In2GaAsSb2 (P3m1); SevenNet-0+D3(BJ) (machine-learned potential); formation energy: -0.09 eV per atom
Ni4CaS4O4 (#12); r²SCAN; formation energy: -0.89 eV per atom
CuRhHfSi2 (#119); RPA@r2SCAN; formation energy: -0.59 eV per atom
ScCu3Ga2O6 (P-3m1); rev-vdW-DF2 (remark: doubtful: it includes the strain energy of another functional's geometry); formation energy: -1.82 eV per atom
ordered Mg0.25Zn0.75O (#38); PBEsol; formation energy: -1.75 eV per atom
InLiTe2 (#164); HSE06; formation energy: -0.64 eV per atom
Zn5MgSSe5 (#6); LDA (remark: doubtful: it includes the strain energy of another functional's geometry); formation energy: -0.78 eV per atom
Si3Sb4 (#176); HSE06; formation energy: 0.41 eV per atom
GaNi4Sc (#65); r²SCAN; formation energy: -0.44 eV per atom
BiPtMgLi (#216); PBEsol; formation energy: -0.48 eV per atom
AuBa2P (#225); PBEsol; formation energy: -0.86 eV per atom
In4Al2As3P3 (P3m1); PBEsol; formation energy: -0.28 eV per atom
Ag2Ca2SeTeF2 (#99); vdW-DF; formation energy: -2.08 eV per atom
A15 AlMo3 (#223); PBEsol; formation energy: -0.25 eV per atom
ordered SrSi0.5Ge0.5O3 (#4); r2SCAN+rVV10; formation energy: -2.90 eV per atom
RuScMg (#189); r²SCAN; formation energy: -0.23 eV per atom
Cu2LaGeSi (#107); vdW-DF3-opt2; formation energy: -0.59 eV per atom
Al3AuY3Si2 (#189); MS-PBEl; formation energy: -0.75 eV per atom
Hf2La4Ca2ON (#139); HSE06; formation energy: -0.49 eV per atom
AlB2-type VB2; PET-OMat-S (machine-learned potential); formation energy: -0.73 eV per atom; vs measured: formation enthalpy -203.8 kJ/mol (298.15 K)
Hg2SSe (I-42d); MACE-MPA-0 (machine-learned potential); formation energy: -0.18 eV per atom
AuY2O2 (#139); HSE06; formation energy: -2.74 eV per atom
Sn3Ag2Ca (#191); PBEsol+SOC (remark: doubtful: it includes the strain energy of another functional's geometry); formation energy: -0.16 eV per atom
Au4PdY (#160); HSE06 (remark: doubtful: it includes the strain energy of another functional's geometry); formation energy: -0.59 eV per atom
Ca3SbBrCl2 (#123); GAM; formation energy: -1.58 eV per atom
CdNa3F6 (#146); r2SCAN+SOC; formation energy: -2.47 eV per atom
AlMo6Ge (#200); LDA (remark: doubtful: it includes the strain energy of another functional's geometry); formation energy: -0.23 eV per atom
TiHfN (#156); RPA@r2SCAN; formation energy: -1.23 eV per atom
Zn2ZrMg (#225); MACE-MPA-0 (machine-learned potential); formation energy: -0.21 eV per atom
CoRuMo6 (#200); HSE06 (remark: doubtful); formation energy: 0.11 eV per atom
CaO3 (#41); HSE06; formation energy: -1.45 eV per atom
ordered AlP0.4As0.4Sb0.2 (#119); PBEsol; formation energy: -0.39 eV per atom